Simulation summary

Formula, Symmetry, System, Method, Result
ordered KLiS0.5Se0.5, No. 99, -, PET-MAD-S 1.6 (machine-learned potential), bulk modulus 27 GPa
In3NAs2, P3m1, +1% biaxial strain in the (10-10) plane, r2SCAN, lowest optical phonon at the zone centre (negative if imaginary) 37.85 cm⁻¹
Cd3HgTe4, R3m, +0.75% uniaxial strain along [1-100], Stillinger-Weber (force field), "energy relative to the unstrained cell 0.300 meV/atom; uniaxial stress, positive in tension 0.375 GPa"
ordered GaP0.2Sb0.8, No. 44, -, r2SCAN, lowest optical phonon at the zone centre (negative if imaginary) 52.11 cm⁻¹; mean lattice thermal conductivity at 300 K 17.41 W/(m K); mean lattice thermal conductivity at 300 K with a single isotope of each element 17.72 W/(m K)